Calculated properties

PBEsol predicts that Sc5Al3N8 [P2/m] has a calculated widest gap near the Fermi level of 0.302 eV and a calculated gap between filled and empty levels of 0.302 eV.
HSE06 gives a neutral S-on-Te antisite (next to 1 Cd and 3 Zn) in CdZn3STe3 [Pmm2] (32-atom cell) a calculated widest gap near the Fermi level of 1.447 eV and a calculated gap between filled and empty levels of 1.447 eV.
HSE06 predicts that LaCN2F [Cmcm] has a calculated widest gap near the Fermi level of 3.973 eV and a calculated gap between filled and empty levels of 3.973 eV.
DD-r2SCANH predicts that a neutral Y antisite on the Sc site (Y_Sc) (site 2 of 3) in monoclinic YSc3In3N7 [Cm] (simulation box of 42 atoms) has a calculated widest gap near the Fermi level of 2.649 eV and a calculated gap between filled and empty levels of 2.649 eV.
HSE06 predicts that monoclinic HgCN2 [P21/c] has a calculated widest gap near the Fermi level of 3.233 eV and a calculated gap between filled and empty levels of 3.233 eV.
r2SCAN+rVV10 predicts that Se-site P (P_Se) (site 2 of 6) in monoclinic In3AlSe6 [Cm] (1 out of 18) has a calculated widest gap near the Fermi level of 0.341 eV and a calculated gap between filled and empty levels of 0.341 eV.
N12 gives monoclinic Sr2Bi2O2S3 [C2/m] a calculated widest gap near the Fermi level of 1.641 eV and a calculated gap between filled and empty levels of 1.641 eV.
HSEsol predicts that neutral F at an interstitial site (F_i) in monoclinic Na3BS3 [C2/c] (simulation box of 28 atoms) (remark: doubtful: the moment doesn't fit the electron count, so bands are partly filled on this k-mesh) has a calculated widest gap near the Fermi level of 3.074 eV, a calculated gap between filled and empty levels of 0.000 eV, a net spin moment of the cell of 0.524 μB and a largest spin moment on one atom of 0.175 μB.